DFT results

[r2SCAN+rVV10] orthorhombic Cu2Ba3Ge2 (Immm): ρ_calc = 5.60 g cm⁻³, E_compound − E_competing phases = 94 meV atom⁻¹, cohesive energy of the solid = 3.70 eV/atom, N(EF) = 0.41 per eV per atom
[vdW-DF-cx] trigonal SnNF (P-3m1): ρ_calc = 5.08 g cm⁻³
[r2SCAN+rVV10] monoclinic tellurium dioxide (C2/c): ρ_calc = 6.02 g cm⁻³, E_compound − E_competing phases = 40 meV atom⁻¹, cohesive energy of the solid = 3.82 eV/atom; vs measured: TeO2 (P41212): cohesive energy = 241.8 kcal/mol; TeO2 (tetragonal 422, P41212): density = 5990 kg/m³
[r2SCAN] wurtzite-stannite copper zinc silicon sulfide: ρ_calc = 4.04 g cm⁻³, E_compound − E_competing phases = -15 meV atom⁻¹, cohesive energy of the solid = 3.90 eV/atom; vs measured: density = 3.94 g/cm³ (orthorhombic)
[r2SCAN] orthorhombic In2Sc3KSe6 (Cmcm): ρ_calc = 4.73 g cm⁻³, E_compound − E_competing phases = 25 meV atom⁻¹, cohesive energy of the solid = 4.28 eV/atom
[r2SCAN] triclinic ordered W0.5Mo0.5O3 (P-1): ρ_calc = 5.87 g cm⁻³, E_compound − E_competing phases = 8 meV atom⁻¹, cohesive energy of the solid = 6.01 eV/atom
[r2SCAN] orthorhombic NbY3N4 (Cmmm): ρ_calc = 6.48 g cm⁻³, E_compound − E_competing phases = 72 meV atom⁻¹, cohesive energy of the solid = 6.48 eV/atom, N(EF) = 0.23 per eV per atom
[r2SCAN] cubic tungsten dinitride (Pa-3): ρ_calc = 11.40 g cm⁻³, E_compound − E_competing phases = 705 meV atom⁻¹, cohesive energy of the solid = 5.61 eV/atom, N(EF) = 0.32 per eV per atom; vs measured: WN2 (hexagonal): density = 7700 kg/m³
[r2SCAN+rVV10] trigonal PrLaF6 (P321): ρ_calc = 6.16 g cm⁻³, E_compound − E_competing phases = 1 meV atom⁻¹
[r2SCAN] Y3Sc2Ga3O12 (Ibca): ρ_calc = 5.18 g cm⁻³, E_compound − E_competing phases = 58 meV atom⁻¹, cohesive energy of the solid = 6.35 eV/atom; vs measured: Y3Sc2Ga3O12 (garnet, Ia-3d): density = 5.2 g/cm³ (single crystal, undoped)
[r2SCAN+rVV10] tetragonal Rh2Mg5Ca4O4 (I4/mmm): ρ_calc = 3.92 g cm⁻³, E_compound − E_competing phases = 109 meV atom⁻¹, cohesive energy of the solid = 4.54 eV/atom, N(EF) = 0.19 per eV per atom
[r2SCAN] orthorhombic ZnAu2Ba2 (Immm): ρ_calc = 8.18 g cm⁻³, cohesive energy of the solid = 3.09 eV/atom, N(EF) = 0.398 per eV per atom
[r2SCAN] rhombohedral Ni2ScEr2 (R-3): ρ_calc = 8.18 g cm⁻³, E_compound − E_competing phases = 13 meV atom⁻¹, N(EF) = 0.92 per eV per atom
[r2SCAN] HfNTe (P2/c): ρ_calc = 7.06 g cm⁻³, E_compound − E_competing phases = 44 meV atom⁻¹, cohesive energy of the solid = 5.80 eV/atom
[r2SCAN] monoclinic HfMgGd2O6 (P2_1/c): ρ_calc = 8.24 g cm⁻³, E_compound − E_competing phases = 16 meV atom⁻¹, cohesive energy of the solid = 6.92 eV/atom
[r2SCAN+U] LiLa2FeO6 (R-3): ρ_calc = 6.43 g cm⁻³, E_compound − E_competing phases = -28 meV atom⁻¹
[r2SCANh] tetragonal AuCu15B16S32 (P-4): ρ_calc = 4.30 g cm⁻³
[r2SCAN] monoclinic Au3PdMo7Ta (C2/m): ρ_calc = 13.25 g cm⁻³, E_compound − E_competing phases = 115 meV atom⁻¹, cohesive energy of the solid = 5.12 eV/atom, N(EF) = 0.56 per eV per atom
[r2SCAN] tetragonal Ga2Ni5SiB2 (P4/mbm): ρ_calc = 7.80 g cm⁻³, cohesive energy of the solid = 4.81 eV/atom, N(EF) = 0.339 per eV per atom
[r2SCAN] hexagonal Fe2Te (P6_3/mcm): ρ_calc = 6.96 g cm⁻³, E_compound − E_competing phases = 75 meV atom⁻¹, cohesive energy of the solid = 3.88 eV/atom, N(EF) = 0.41 per eV per atom
[r2SCAN] hexagonal In2Hg3O6 (P6_3/mcm): ρ_calc = 8.06 g cm⁻³, E_compound − E_competing phases = 106 meV atom⁻¹, cohesive energy of the solid = 3.07 eV/atom
[r2SCAN] cubic cadmium indium sulfide (Fd-3m): ρ_calc = 4.80 g cm⁻³, E_compound − E_competing phases = -35 meV atom⁻¹, cohesive energy of the solid = 3.34 eV/atom; vs measured: density = 4.93 g/cm³ (spinel)
[r2SCAN] Mg2BN2Br (P-6m2): ρ_calc = 2.93 g cm⁻³, E_compound − E_competing phases = 96 meV atom⁻¹, cohesive energy of the solid = 4.60 eV/atom; vs measured: Mg2BN2Br (monoclinic): density = 3.004 g/cm³ (powder, X-ray density)
[r2SCAN+rVV10] trigonal Ga2GeTe2 (P-3m1): ρ_calc = 5.39 g cm⁻³, E_compound − E_competing phases = 5 meV atom⁻¹, cohesive energy of the solid = 3.36 eV/atom